Simulation summary

Formula	System	Theory	Remark	Log10 of the equilibrium fractional coverage by the intact molecule, ignoring reactions (250 °C)
a-MoO3 surface (4.1 OH nm⁻²) representing the native oxide of molybdenum	tetrakis(dimethylamido)hafnium adsorbed, 1.46 nm² cell, gas at 10 Pa	transition-state theory on HSE06-D3(BJ)//r2SCAN+rVV10	not checked against measurements; an electron probably moves on adsorption; one patch of a glass that a learned potential made	0.0